wurtzite GaAs [P63mc]; r2SCAN+rVV10, averaged at 300 K; direction-averaged hole mass: 0.54 m_e [experiment: GaAs (zinc blende, F-43m): hole mass = 0.5 m_e]
Be8Sn7SiAs12P4 [P1]; r2SCANh; net spin moment: 0.00 μB/atom
K2ZnGeS4 [I-4]; r2SCAN; ΔHf: -1.05 eV atom⁻¹
VTe4 [P4/mcc], interstitial B atom; r2SCAN+rVV10; Eb of one added B atom: -2.18 eV; ΔV on adding one B atom: 4.8 Å³; change in total magnetic moment of the cell on adding one B atom: 1.26 μ_B